First-principles data

Crystal	Case	Theory	Remark	log K at 25 °C
aqueous-phase complexation reaction TaO(OH)$_{3}$(H$_{2}$O)$_{2}$ + NO$_{3}$⁻ + H⁺ ⇌ Ta(NO$_{3}$)(OH)$_{4}$(H$_{2}$O) + H$_{2}$O	ligand, in any protonation state: nitrate	PBE0-D3(BJ)/SMD//B3LYP-D4 with 12 explicit outer waters	not checked against measurements, and ωB97M-V/SMD's mean absolute error on binding constants is 1.8 log units	2.5